Simulation summary

We ran HSE12 on CoPtMn2 in I-4m2 (remark: doubtful: the run may have ended in a false, metastable or unconverged electronic or spin state) and found that its average DOS within approximately ±0.2 eV of the Fermi level is 0.485 states/eV per atom and its spin polarization around the Fermi energy is -58.85 %.
When Na2CuSnCl6 in R3 is calculated with DFT (PBEsol), the average DOS within approximately ±0.2 eV of the Fermi level is 0.187 states/eV per atom, the G_VRH is 11.85 GPa, the E_Hill is 31.96 GPa, the elastic modulus C11 is 50.70 GPa, the elastic modulus C12 is 27.24 GPa and the elastic modulus C13 is 27.49 GPa.
When FeRh4Zn2Sn in P4/mmm is calculated with DFT-LDA, the average DOS within approximately ±0.2 eV of the Fermi level is 0.261 states/eV per atom, the spin polarization around the Fermi energy is -20.77 %, the G_VRH is 90.80 GPa, the E_Hill is 240.0 GPa, the elastic modulus C11 is 361.3 GPa and the elastic modulus C12 is 127.4 GPa.
When WCo5PtAl in Amm2 is calculated with SOGGA, the average DOS within approximately ±0.2 eV of the Fermi level is 1.184 states/eV per atom, the spin polarization around the Fermi energy is -25.13 % and the largest single-site spin moment (m_max) is 0.765 μ_B.
When Pd5Cu4 in I4/mmm (+1% biaxial strain in the (100) plane) is calculated with DFT (PBEsol), the average DOS within approximately ±0.2 eV of the Fermi level is 0.802 states/eV per atom, the energy relative to the unstrained structure is 2.272 meV per atom and the mean in-plane stress (negative in compression) is 2.751 GPa.
We ran DFT (r2SCAN) on Zr4AlCN4 in Imm2 (on the lattice of Zr4CrCN4) and found that its average DOS within approximately ±0.2 eV of the Fermi level is 0.225 states/eV per atom.
We ran hybrid DFT (HSE06) on ScSbS in P4/nmm (at the lattice parameters of ScAsS) (remark: doubtful: the k-mesh, or the interpolation on it, may be too coarse) and found that its average DOS within approximately ±0.2 eV of the Fermi level is 0.081 states/eV per atom.
We ran rev-vdW-DF2 on Ti4NiAg in P4/mmm (ε_biax = -2% in the (110) plane) and found that its average DOS within approximately ±0.2 eV of the Fermi level is 0.670 states/eV per atom.
When Si4CGe3 in P3m1 is calculated with r2SCAN+rVV10+SOC, the average DOS within approximately ±0.2 eV of the Fermi level is 0.103 states/eV per atom.
When Y4Ag3Zn in P4/mmm (-2% biaxial strain in the (001) plane) is calculated with DFT (r2SCAN), the average DOS within approximately ±0.2 eV of the Fermi level is 0.639 states/eV per atom, the energy relative to the unstrained structure is 5.372 meV per atom and the mean in-plane stress (negative in compression) is -1.924 GPa.
We ran DFT (PBEsol) on ordered Rb2Al2.5In0.5 in Imm2 (ε_biax = -1% in the (001) plane) and found that its average DOS within approximately ±0.2 eV of the Fermi level is 0.100 states/eV per atom, its energy relative to the unstrained structure is 1.232 meV per atom and its mean in-plane stress (negative in compression) is -0.598 GPa.
We ran DFT (r2SCAN) on YPd4Cu2Si in R-3m and found that its average DOS within approximately ±0.2 eV of the Fermi level is 0.440 states/eV per atom.
When IrPtSi2 in Pmc2_1 is calculated with hybrid DFT (HSE06), the average DOS within approximately ±0.2 eV of the Fermi level is 0.104 states/eV per atom, the G_VRH is 112.3 GPa, the E_Hill is 288.4 GPa, the isotropic Poisson ratio (VRH) is 0.284, the speed of sound (longitudinal, polycrystalline) is 5.407 km s⁻¹ and the aggregate shear-wave velocity VS is 2.971 km s⁻¹.
When Sn2SiPTe2 in P-4m2 is calculated with LAK, the average DOS within approximately ±0.2 eV of the Fermi level is 0.480 states/eV per atom.
When ZnGa6Al in P4/mmm (at p = 10 GPa) is calculated with DFT (r2SCAN), the average DOS within approximately ±0.2 eV of the Fermi level is 0.365 states/eV per atom.
We ran DFT (PBEsol) on Ti8Ni in I4/mmm (at p = 12 GPa) and found that its average DOS within approximately ±0.2 eV of the Fermi level is 1.512 states/eV per atom.
We ran HSEsol on Sc6MgZnO2 in Fm-3m and found that its average DOS within approximately ±0.2 eV of the Fermi level is 0.394 states/eV per atom.
We ran DFT-LDA on CaTl2Bi2 in I4/mmm and found that its average DOS within approximately ±0.2 eV of the Fermi level is 0.509 states/eV per atom.
We ran DFT (PBEsol) on Sc3S2 in R-3m and found that its average DOS within approximately ±0.2 eV of the Fermi level is 0.956 states/eV per atom.
When Ba2PtAl in R3m is calculated with DFT (PBEsol), the average DOS within approximately ±0.2 eV of the Fermi level is 1.043 states/eV per atom and the average vF is 2.801 10⁵ m/s.
We ran DFT (r2SCAN) on MgPd4Au4 in I4/mmm and found that its average DOS within approximately ±0.2 eV of the Fermi level is 0.381 states/eV per atom.
We ran DFT (PBEsol) on Sb2AsBi in I-42d (remark: doubtful) and found that its average DOS within approximately ±0.2 eV of the Fermi level is 0.582 states/eV per atom.
In the lab, WN (phase not stated) shows a Young's modulus of 390 GPa (single crystal). When tungsten mononitride in P6_3mc is calculated with DFT (PBEsol), the average DOS within approximately ±0.2 eV of the Fermi level is 0.688 states/eV per atom, the average vF is 3.980 10⁵ m/s, the G_VRH is 76.11 GPa, the E_Hill is 211.6 GPa, the energy per atom referenced to the Pnma structure is 186.6 meV per atom and the isotropic Poisson ratio (VRH) is 0.390.
We ran DFT (PBEsol) on TiMn2 in Fd-3m (spins parallel) and found that its average DOS within approximately ±0.2 eV of the Fermi level is 1.275 states/eV per atom, its spin polarization around the Fermi energy is 13.34 % and its largest single-site spin moment (m_max) is 0.516 μ_B.
We ran DFT (r2SCAN) on Ta5W2 in R-3m and found that its average DOS within approximately ±0.2 eV of the Fermi level is 0.904 states/eV per atom.
When Hf3PAs in Cmcm is calculated with optB88-vdW, the average DOS within approximately ±0.2 eV of the Fermi level is 0.477 states/eV per atom.
When RePd5 in Cmmm (+1.2% biaxial strain in the (001) plane) is calculated with DFT (r2SCAN), the average DOS within approximately ±0.2 eV of the Fermi level is 0.859 states/eV per atom, the energy relative to the unstrained structure is 3.576 meV per atom and the mean in-plane stress (negative in compression) is 3.106 GPa.
When ScRh2PtB in P4/mmm (at the lattice parameters of ScRh2NiB) is calculated with DFT-LDA, the average DOS within approximately ±0.2 eV of the Fermi level is 0.071 states/eV per atom.
When Pt2TaS6 in C2/m (at the lattice parameters of Zr2TaS6) is calculated with hybrid DFT (HSE06), the average DOS within approximately ±0.2 eV of the Fermi level is 0.333 states/eV per atom.
We ran hybrid DFT (HSE06) on Ba2HfNbO6 in Fm-3m and found that its average DOS within approximately ±0.2 eV of the Fermi level is 0.183 states/eV per atom.
When VTaCS2 in P3m1 is calculated with rVV10, the average DOS within approximately ±0.2 eV of the Fermi level is 0.309 states/eV per atom.
When FeCo3Ni2 in Amm2 is calculated with DFT (r2SCAN), the average DOS within approximately ±0.2 eV of the Fermi level is 0.797 states/eV per atom, the spin polarization around the Fermi energy is -66.18 % and the largest single-site spin moment (m_max) is 2.920 μ_B.